DFT results

YAlSi (space group Cmcm), neutral silicon-site vacancy (V_Si), 36-atom supercell, elemental reference states
functional: PET-OMat-S (machine-learned potential)
energy of formation: 1.36 eV